DFT results

Q: What does DFT-LDA give for zinc-blende ZnSe (under biaxial strain of +3% in the (110) plane)?
A: The energy relative to the unstrained cell is 14.61 meV/atom and the mean in-plane stress, positive in tension is 3.473 GPa.

Q: What does GGA-PBEsol give for wurtzite InN ((0001) biaxial strain, ε∥ = +4.5%, ε⊥ = 0)?
A: The energy relative to the unstrained cell is 54.93 meV/atom and the mean in-plane stress, positive in tension is 11.81 GPa.

Q: What does SevenNet-l3i5 (machine-learned potential) give for Ga-I (applied [010]–[001] shear of +1.8%)?
A: The energy relative to the unstrained cell is 0.226 meV/atom and the shear stress is 0.195 GPa.

Q: What does PET-OMat-S (machine-learned potential) give for B2 CoAl (under biaxial strain of -0.8% in the (001) plane)?
A: The energy relative to the unstrained cell is 1.159 meV/atom and the mean in-plane stress, positive in tension is -1.972 GPa.

Q: What does PET-OMAD-S (machine-learned potential) give for cubic Ti (Fm-3m) ((111) biaxial strain, ε∥ = +1.6%, ε⊥ = 0)?
A: The energy relative to the unstrained cell is 5.756 meV/atom and the mean in-plane stress, positive in tension is 3.518 GPa.

Task: estimate the PET-OMAD-S (machine-learned potential) result for ZnSiN2 (R-3m) (-1.6% biaxial strain in the (0001) plane).
Answer: energy relative to the unstrained cell 8.342 meV/atom and mean in-plane stress, positive in tension -10.08 GPa

Q: What does PET-MAD-S 1.6 (machine-learned potential) give for cubic AuIn₂ (Fm-3m) (-1% [110] uniaxial strain)?
A: The energy relative to the unstrained cell is 0.364 meV/atom and the uniaxial stress, positive in tension is -0.460 GPa.

Task: estimate the GGA-PBEsol result for KTaO3 (Pm-3m) (-1.5% uniaxial strain along [001]).
Answer: energy relative to the unstrained cell 4.250 meV/atom and uniaxial stress, positive in tension -7.009 GPa

Task: estimate the rigid-ion Morse (force field) result for rutile SnO2 (P42/mnm) (+0.75% biaxial strain in the (001) plane).
Answer: energy relative to the unstrained cell 1.718 meV/atom and mean in-plane stress, positive in tension 3.008 GPa

Task: estimate the CHGNet 0.3.0 (machine-learned potential) result for LiBC (P63/mmc) (+1% uniaxial strain along [1-100], other dimensions held).
Answer: energy relative to the unstrained cell 1.245 meV/atom and uniaxial stress, positive in tension 4.474 GPa

Q: What does MACE-MPA-0 (machine-learned potential) give for ScAl2N3 (P3m1) (+3% uniaxial strain along [0001])?
A: The energy relative to the unstrained cell is 8.073 meV/atom and the uniaxial stress, positive in tension is 7.284 GPa.

Q: What does PET-OMAD-S (machine-learned potential) give for rhombohedral MgZnO₂ (R-3m) (+1.6% [1-100] uniaxial strain)?
A: The energy relative to the unstrained cell is 1.827 meV/atom and the uniaxial stress, positive in tension is 3.712 GPa.

Task: estimate the GFN1-xTB (tight binding) result for trigonal GaAlAs₂ (P3m1) (+1.2% [0001] uniaxial strain).
Answer: energy relative to the unstrained cell 1.112 meV/atom and uniaxial stress, positive in tension 1.291 GPa

Q: What does PET-OMat-S (machine-learned potential) give for gamma-VH₂ (Fm-3m) (under biaxial strain of -1% in the (001) plane)?
A: The energy relative to the unstrained cell is 1.006 meV/atom and the mean in-plane stress, positive in tension is -2.596 GPa.

Q: What does SevenNet-l3i5 (machine-learned potential) give for rock-salt TaC (Fm-3m) (+1% biaxial strain in the (001) plane)?
A: The energy relative to the unstrained cell is 4.992 meV/atom and the mean in-plane stress, positive in tension is 6.987 GPa.

Q: What does PET-MAD-S 1.6 (machine-learned potential) give for marcasite-type RuAs₂ (Pnnm) (under biaxial strain of -1% in the (001) plane)?
A: The energy relative to the unstrained cell is 4.273 meV/atom and the mean in-plane stress, positive in tension is -4.148 GPa.

Task: estimate the DFT-LDA result for NaInO2 (R-3m) (+3.6% biaxial strain in the (0001) plane, other dimensions held).
Answer: energy relative to the unstrained cell 28.88 meV/atom and mean in-plane stress, positive in tension 9.887 GPa

Q: What does Tersoff (force field) give for moissanite-6H (SiC) (+1.5% [0001] uniaxial strain)?
A: The energy relative to the unstrained cell is 3.863 meV/atom and the uniaxial stress, positive in tension is 8.111 GPa.

Task: estimate the PET-OMAD-S (machine-learned potential) result for tetragonal Ti₂Ag (I4/mmm) (under biaxial strain of +3% in the (001) plane).
Answer: energy relative to the unstrained cell 4.801 meV/atom and mean in-plane stress, positive in tension 1.345 GPa

Task: estimate the GGA-PBEsol result for cubic diamond (C) (under biaxial strain of +1.6% in the (001) plane).
Answer: energy relative to the unstrained cell 9.997 meV/atom and mean in-plane stress, positive in tension 17.69 GPa

Task: estimate the SevenNet-0 (machine-learned potential) result for antifluorite Li₂S (under biaxial strain of +2.4% in the (111) plane).
Answer: energy relative to the unstrained cell 4.302 meV/atom and mean in-plane stress, positive in tension 1.767 GPa

Q: What does PET-OMat-S (machine-learned potential) give for zinc-blende InP ((111) biaxial strain, ε∥ = +2%, ε⊥ = 0)?
A: The energy relative to the unstrained cell is 9.130 meV/atom and the mean in-plane stress, positive in tension is 2.623 GPa.

Q: What does GGA-PBE give for trigonal SrZn₂Sb₂ (P-3m1) (under biaxial strain of +3% in the (0001) plane)?
A: The energy relative to the unstrained cell is 12.78 meV/atom and the mean in-plane stress, positive in tension is 2.350 GPa.

Q: What does PET-OMat-S (machine-learned potential) give for 3C-Ag (under biaxial strain of -2% in the (001) plane)?
A: The energy relative to the unstrained cell is 3.145 meV/atom and the mean in-plane stress, positive in tension is -1.387 GPa.